DFT results

Crystal; System; Theory; Remark; Isotropic ⁸⁹Y hyperfine coupling a [MHz]; Axial ⁸⁹Y hyperfine coupling b (A∥ = a + 2b) [MHz]
bixbyite yttrium sesquioxide; Ca atom occupying an Y lattice site neighboring a Si atom occupying an Y lattice site, charge -1, spin 1/2, on the Y site with 6 O at a mean 2.28 Å and the Y site with 6 O at a mean 2.28 Å, about C1 symmetry, nucleus: Y with 6 O at 2.22 to 2.68 Å, 3.89 Å from the atom with the most spin; r2SCAN on HSE06 geometries; "hardly checked against measurements for such a metal; this charge is never the stable one; the orbital term is left out, and may be large; the isotropic part lacks core polarization"; -61.6; -5.35